First-principles data

hexagonal LaGa2(10-11)/orthorhombic PbZrO3(100) junction by r2SCAN+rVV10 => shortest distance across 2.18 Å, interface dipole 0.130 eV
cubic ScSe(100)/cubic TiPtSn(100) junction by r2SCAN+rVV10 => shortest distance across 2.62 Å, interface dipole -1.36 eV
hexagonal HfB2(0001)/ilmenite-type CaSnO3(01-12) junction, lattice match 2 by r2SCAN+rVV10 => shortest distance across 2.08 Å, interface dipole 1.72 eV
fluorite-type NiSi2(111)/rhombohedral LiRhO2(0001) junction, lattice match 2 by r2SCAN+rVV10 => shortest distance across 2.66 Å, interface dipole 2.19 eV
orthorhombic Al4CO4(010)/cubic InP(100) junction by r2SCAN+rVV10 => shortest distance across 1.84 Å, interface dipole 0.108 eV
cubic BaNbO3(111)/hexagonal Al5C3N(0001) junction by r2SCAN+rVV10 => shortest distance across 2.60 Å, interface dipole 1.52 eV
cubic ScPt(110)/cubic CeO2(111) junction by r2SCAN+rVV10 => shortest distance across 1.96 Å, interface dipole -0.796 eV
tetragonal Nb3Si2(100)/cubic GaN(110) junction by r2SCAN+rVV10 => shortest distance across 1.86 Å, interface dipole -0.954 eV
bcc V(100)/zinc-blende ZnTe(100) junction, lattice match 2 by r2SCAN+rVV10 => shortest distance across 2.54 Å, interface dipole 0.150 eV
orthorhombic ScGe2(010)/zinc-blende AlSb(100) junction by r2SCAN+rVV10 => shortest distance across 2.47 Å, interface dipole 0.585 eV
hexagonal SrPd5(10-10)/rhombohedral KNdS2(10-14) junction by r2SCAN+rVV10 => shortest distance across 2.29 Å, interface dipole 1.72 eV
tetragonal MoO2(101)/cubic HfO2(110) junction, lattice match 2 by r2SCAN+rVV10 => shortest distance across 1.84 Å, interface dipole 0.689 eV